Si(100)-(2×1), with one F on each dimer atom, etch step (*Si)2(*SiF)Si• + COF2(g) → (*Si)2(*SiF)SiF + COF(g) (the dangling bond taking F from COF2), 1.18 nm² cell by r2SCAN+rVV10 → zero-point correction to the activation barrier (from the adsorbed state) -0.08 eV, zero-point correction to the transition-state energy (relative to the separated reactants) -0.05 eV, zero-point correction to the adsorption energy before reaction 0.03 eV, zero-point correction to the reaction energy (from the separated reactants to the separated products) -0.08 eV
a-SiO2 with a surface Si-CH3 concentration of 4.1 × 10¹⁴ cm⁻², etch step (*O)3Si(CH3) + HF(g) + HF(g) → (*O)2SiF(CH3) + *OH + HF(g) (HF breaking the Si-O back bond, with a second HF as the proton's relay), four-coordinate Si site, Si-O = 1.62/1.64/1.67 Å and Si-C = 1.85 Å in the initial state, 1.62 Å bond dissociates, 1.45 nm² periodic cell by r2SCAN+rVV10 (remark: one patch of a glass that a learned potential made; one site of one small amorphous model) → zero-point correction to the activation barrier (from the adsorbed state) -0.06 eV, zero-point correction to the transition-state energy (relative to the separated reactants) 0.10 eV, zero-point correction to the co-adsorption energy of both molecules before reaction 0.15 eV